We ran PBEsol on Ca₂CrNbO₆ in No. 14 (remark: not the ground state) and found that its largest single-site spin moment (m_max) is 2.375 μ_B.

We ran PBEsol on the (001) surface of K2VBr6 in C2/m (5.9 Å film) and found that its density of states within about 0.2 eV of the Fermi energy is 0.721 states/eV per atom, its spin polarization near the Fermi level is 100 % and its largest single-site spin moment (m_max) is 1.053 μ_B.

We ran r2SCAN on Ge substituting for Ga (site 1 of 2) in Ga4Al3P7 in Imm2 (1 in 8) and found that its calculated widest band gap in the vicinity of the Fermi level is 1.425 eV and its calculated energy gap between occupied and unoccupied states is 0.000 eV.

We ran MS1 on the point defect v_Ru⁰ in VRuCoSi₃ in No. 160 (24-atom cell, from the pure elements) (remark: doubtful: it includes the strain energy of another functional's geometry) and found that its E_form is 0.92 eV.

When VWO₅ in No. 85 is calculated with PET-OMat-S (machine-learned potential), the Voigt–Reuss–Hill shear modulus is 18.14 GPa, the E_VRH is 46.52 GPa, the elastic constant C11 is 135.5 GPa, the elastic constant C12 is 41.72 GPa, the elastic constant C13 is 27.00 GPa and the elastic constant C33 is 18.95 GPa.

We ran HSE06 on the point defect V_Sc⁰ in ScTaCr₄ in No. 216 (24-atom cell) and found that its density of states within about 0.4 eV of the Fermi energy is 0.781 states/eV per atom.

When the point defect Re_Fe in LiLa₂FeO₆ in No. 148 (1 in 4) is calculated with BLYP (remark: not the ground state), the net magnetic moment of the simulation cell (spin only) is 7 μ_B and the largest single-site spin moment (m_max) is 1.954 μ_B.

When a (1 0 0)-oriented surface of MgSc₂Pt₂ in No. 127 (14.9 Å film) is calculated with r2SCAN, the nearest-neighbor distance averaged over all atoms is 2.719 Å, the film thickness t from the outermost nuclear positions is 13.49 Å and the smallest interatomic separation is 2.658 Å.

We ran rMS-RPBEl on the point defect Au_In⁰ in Au₃In₄ in No. 220 (28-atom cell, Au-rich) (remark: doubtful: it includes the strain energy of another functional's geometry) and found that its E_form is 0.03 eV.

We ran PBEsol on the point defect F_P in chalcopyrite CdGeP₂ (1 in 16) and found that its ΔE_sub is -1.33 eV.

When the point defect V_Sc⁰ in YScAlInN₄ in No. 10 (32-atom cell, from the pure elements) is calculated with MACE-MPA-0+D3(BJ) (machine-learned potential), the E_form is 6.57 eV.

We ran r²SCAN+SOC on the point defect V_Au⁰ in LaPdAuAg in No. 160 (32-atom cell, from the pure elements) (remark: doubtful: it includes the strain energy of another functional's geometry) and found that its E_form is 1.32 eV.

We ran r2SCAN on a (0 0 1)-oriented surface of Ca₃Mg₄ in No. 139 (14.7 Å film) (remark: doubtful) and found that its E_vac − EF is 2.86 eV.

We ran PBEsol on TaTcIrAl in No. 216 and found that its density of states within about 0.2 eV of the Fermi energy is 0.052 states/eV per atom, its Voigt–Reuss–Hill shear modulus is 137.4 GPa, its E_VRH is 351.8 GPa, its elastic constant C11 is 454.3 GPa, its elastic constant C12 is 172.0 GPa and its elastic constant C44 is 135.0 GPa.

We ran r2SCAN on Bi substituting for Ta in Sr3Ta2O7 in I4/mmm (1 in 4) and found that its density of states within about 0.4 eV of the Fermi energy is 0.278 states/eV per atom.

We ran HSE06 on CdAg5Al10 in Cm (close pair) and found that its density of states within about 0.4 eV of the Fermi energy is 0.286 states/eV per atom.

When LiAgAl2Sn2Se8 in Imm2 is calculated with r2SCAN, the absorption edge at α = 10 μm⁻¹ is 2.585 eV, the reflectance R at λ = 589 nm is 25.40 %, the refractive index at a wavelength of 589 nm is 2.990, the k at 589 nm is 0.333, the refractive index at a wavelength of 193 nm is 1.936 and the k at 193 nm is 2.291.

We ran rMS-RPBEl on the point defect V_Pt⁰ in FePtCu₂ in No. 99 (32-atom cell) and found that its density of states within about 0.4 eV of the Fermi energy is 0.607 states/eV per atom, its spin polarization near the Fermi level is -37.97 %, its net magnetic moment of the simulation cell (spin only) is 25.35 μ_B and its largest single-site spin moment (m_max) is 2.956 μ_B.

We ran vdW-DF2 on a (1 1 0)-oriented surface of monoclinic V₆C₅ in No. 12 (4.2 Å film) (remark: doubtful: it includes the strain energy of another functional's geometry) and found that its surface energy per unit area is 2.50 J/m2.

We ran r2SCAN on Mg3NiIn3Ge2 in P-62m and found that its a-axis lattice constant is 7.198 Å, its c is 3.957 Å, its volumetric mass density is 5.811 g/cc, its nearest-neighbor distance averaged over all atoms is 2.728 Å and its smallest interatomic separation is 2.668 Å.

We ran SCAN+rVV10 on SrAu₂SiSe₄ in No. 23 and found that its harmonic average of the effective mass of holes over crystal directions is 0.561 mₑ.

When InAl2P2Sb in Imm2 is calculated with PBEsol+D3(BJ), the conduction-band effective mass is 0.14 mₑ.

When a (0 0 1)-oriented surface of NbNi₄P₂ in No. 136 (3.5 Å film) is calculated with SOGGA, the density of states within about 0.2 eV of the Fermi energy is 0.862 states/eV per atom.

We ran r2SCAN on the point defect Zr_V in V₄Cr₃Ir in No. 123 (1 in 16) and found that its ΔE_sub is 1.33 eV.